DFT results

Calculations on the 21 O atoms (those within 4 Å of the defect) at an O vacancy holding one H (charge -1; as H on metal; the missing O was bonded to 1 In and 3 Zn; nearest metals In at 1.6 Å, In at 1.8 Å, Zn at 2.0 Å, Zn at 3.6 Å and In at 3.9 Å) in amorphous InGaZnO4 (cooled at 270 K/ps) with DFT-r2SCAN (remark: not checked against measurements; a learned potential made the glass; metals trap two of the electrons, and in HSE06 such forms are almost never as stable as charge +1; includes a lasting rearrangement of the glass; without the cell's charged background, about 0.2 eV higher per unit of positive charge) yield a mean initial-state O 1s core-level shift (CLS) in binding energy vs. the same atoms without the defect of 0.07 eV.